Computed values

When Mg2Zn3O5 in Imm2 (+1.2% biaxial strain in the (010) plane) is calculated with DFT-PBEsol, the average volume per atom is 12.0 A^3/atom. We ran DFT-PBE on CdSnF6 (cadmium tin fluoride) in No. 148 (biaxially strained by +3% in the (0001) plane) and found that its lowest q = 0 optical phonon frequency ν_opt (minus sign if imaginary) is 60.09 1/cm, its orientationally averaged electronic relative permittivity εr,∞ is 2.203, its directionally averaged long-wavelength refractive index is 1.484 and its birefringence n∥ − n⊥ relative to the optic axis is 0.000. When Eu3Sb5O12 in I-43m is calculated with DFT-PBEsol, the heat of formation is -2.03 eV per atom. When germanium-III (+1.5% strain along [110], no Poisson relaxation) is calculated with GFN1-xTB (tight binding), the calculated minimum direct energy gap is 0.480 eV.